crystal & case & theory & remark & result \\
\hline
Ta(CH3O)3(NH2)* + CH3OH* formation from Ta(CH3OH)(CH3O)3(NH2)* on the (10-11) plane of ε-TaN with a terminating N layer & - & optB88-vdW//rev-vdW-DF2 & this method puts whole depositions too far uphill & reaction energy (each species adsorbed separately) -0.87 eV \\
reaction Ru(CH2CHCHCH2)(PhEt)* + O* → Ru(PhEt)* + CH2CHCHCH2O* on Ru(0001) & PhEt: ethylbenzene & optB88-vdW//rev-vdW-DF2 & this method puts whole depositions too far uphill; a bond is so stretched that an adsorbate may be little more than its pieces & reaction energy (each species adsorbed separately) 0.19 eV \\
reaction Zr(CH3NCH2)(N(CH3)2)3* → Zr(N(CH3)2)3* + CH3NCH2* on Al-terminated D023-ZrAl3(110) & - & r2SCAN+rVV10//rev-vdW-DF2 & this method puts whole depositions too far uphill & reaction energy (each species adsorbed separately) 0.17 eV \\
surface reaction H2O(ads) + O(ads) → 2 OH(ads) on Ir(100) & - & RPBE//rev-vdW-DF2 & not checked against measurements & reaction energy (each species adsorbed separately) -0.35 eV \\
the reaction CH3OH* → CH3* + OH* on Rh(111) precovered with 1.9 (EtCp) per nm² & 1.57 nm² cell & r2SCAN+rVV10//rev-vdW-DF2 & not checked against measurements; the slab's lower magnetic state isn't used & reaction energy (each species adsorbed separately) -0.33 eV \\
Al(CH3CH(CH2)CH3)(Cp)* → Al(CH3CH(CH2)CH3)* + (Cp)* at the Al-terminated NiAl(100) surface & - & rev-vdW-DF2 & this method puts whole depositions too far uphill; an adsorbate's ring lies on the surface, and has nearly left its metal & reaction energy (each species adsorbed separately) -1.02 eV \\
reaction iPr-amd* → CH3CH(CH3)NC(CH3)NC(CH3)CH3* + H* on Al/Cu-terminated θ-CuAl2(101) & iPr-amd: N,N'-diisopropylacetamidinate & r2SCAN+rVV10//rev-vdW-DF2 & not checked against measurements & reaction energy (each species adsorbed separately) 0.09 eV \\
the reaction PtO(Cp)* → Pt(Cp)* + O* on Pt(111) & - & optB88-vdW//rev-vdW-DF2 & this method puts whole depositions too far uphill; an adsorbate's ring lies on the surface, and has nearly left its metal & reaction energy (each species adsorbed separately) -0.36 eV \\
reaction HfHCpN* → HfHN* + (Cp)* on Hf/N-terminated HfN(100) & - & optB88-vdW//rev-vdW-DF2 & this method puts whole depositions too far uphill & reaction energy (each species adsorbed separately) 0.83 eV \\
the reaction SiI2N(C(CH3)(NCH3))(CH3)* → Me-amd* + SiI2* on Ni/Si-terminated NiSi(010) (axes b < a < c) & Me-amd: N,N'-dimethylacetamidinate & rev-vdW-DF2 & not checked against measurements & reaction energy (each species adsorbed separately) -0.83 eV \\
reaction Ru(C6H6)* → Ru(cyclo[CCHCHCHCHCH])* + H* on Ru/Si-terminated CsCl-type RuSi(110) precovered with 14.4 Si per nm² & supercell area of 0.97 nm² & RPBE//rev-vdW-DF2 & this method puts whole depositions too far uphill; the surface itself rearranges & reaction energy (each species adsorbed separately) 0.61 eV \\
otherwise H-covered 3C-SiC(001)-2×1 & reaction Cl* + H* → HCl(g) (recombinative desorption) at the two atoms of one dimer (Si-Cl and Si-H), 1.52 nm² cell & rev-vdW-DF2//r2SCAN+rVV10 & not checked against measurements & reaction energy (to the separated products) 3.63 eV \\
Si(100)-(2×1), with one Cl on each dimer atom & etch step (*Si)SiCl3 + *Si-Cl → *Si-*Si + SiCl4(g), where the two that stay were already bonded before the step (SiCl4 leaving, with a neighbour's Cl; once the site has reacted with 2 Cl2; Ge in place of one of the site's Si neighbours), 1.18 nm² cell & RPBE//r2SCAN+rVV10 & not checked against measurements; includes the strain of a crowded layer; the atom is taken from another neighbour than the equation's & reaction energy (to the separated products, at the best site found) -3.79 eV \\